## Sc<sub>3</sub>Tl<sub>2</sub>InTe<sub>6</sub> (C2/m)
r²SCAN results
formation energy per atom: -1.1 eV/atom

## Pb<sub>2</sub>SnS<sub>3</sub> (Immm)
HSE results
formation energy per atom: -0.5 eV/atom

## Sr<sub>2</sub>Nb<sub>2</sub>O<sub>7</sub> (C2/m)
vdW-DF-cx results
remark: doubtful: it includes the strain energy of another functional's geometry
formation energy per atom: -3.2 eV/atom

## Pt2AsTe (P-6m2)
r²SCAN results
formation energy per atom: -0.2 eV/atom

## C4Nb5Mo3 (Cm)
r²SCAN results
formation energy per atom: -0.5 eV/atom

## Ag2ZnSiS2Se2 (Fmm2)
r²SCAN results
formation energy per atom: -0.5 eV/atom

## NaAg3TiSe4 (P-43m)
r²SCAN results
formation energy per atom: -0.8 eV/atom

## CaCu<sub>2</sub>Ag<sub>2</sub> (I4/mmm)
optB88-vdW results
formation energy per atom: -0.1 eV/atom

## GaAl<sub>2</sub>BP<sub>4</sub> (Amm2)
GGA-PBEsol results
formation energy per atom: -0.3 eV/atom

## Bi4SSe5 (C2/m)
PET-MAD-S 1.6 (machine-learned potential) results
formation energy per atom: -0.4 eV/atom

## ullmannite-type IrBiSe
DFT-LDA results
formation energy per atom: -0.3 eV/atom

## Sn3Ge2Si (Imm2)
HSE results
remark: doubtful: it includes the strain energy of another functional's geometry
formation energy per atom: 0.1 eV/atom

## Sn<sub>2</sub>Ge<sub>3</sub>Se<sub>2</sub>Te<sub>3</sub> (R3m)
r²SCAN results
formation energy per atom: -0.2 eV/atom

## Pb<sub>3</sub>Sn<sub>2</sub>Se<sub>5</sub> (Immm)
r²SCAN results
formation energy per atom: -0.6 eV/atom

## Rb<sub>2</sub>AuCuS<sub>2</sub> (C2/m)
GGA-PBEsol results
formation energy per atom: -0.7 eV/atom

## LuIn<sub>2</sub>AuO<sub>6</sub> (P-1)
MACE-MPA-0 (machine-learned potential) results
formation energy per atom: -1.8 eV/atom

## CaCu<sub>2</sub>Si<sub>2</sub>N (I4/mmm)
GGA-PBEsol results
formation energy per atom: -0.5 eV/atom

## Mg<sub>3</sub>Mn<sub>2</sub>HgSe<sub>6</sub> (P3m1)
HSE results
remark: not the ground state
formation energy per atom: -1.1 eV/atom

## Sc3Zr (Pm-3m)
HSE results
formation energy per atom: 0.1 eV/atom

## TiSn2S3Se3 (P3m1)
SCAN results
remark: doubtful: it includes the strain energy of another functional's geometry
formation energy per atom: -0.7 eV/atom

## TiNb<sub>3</sub>CN<sub>3</sub> (Pm-3m)
rMS-RPBEl results
formation energy per atom: -1.0 eV/atom

## YAu<sub>2</sub>Al<sub>3</sub> (P6/mmm)
DFT-LDA results
formation energy per atom: -0.7 eV/atom

## YInF<sub>4</sub> (C2/c)
r²SCAN results
formation energy per atom: -3.5 eV/atom

## P<sub>2</sub>SSe<sub>2</sub> (C2/m)
HSE06+D3(BJ) results
formation energy per atom: 0.0 eV/atom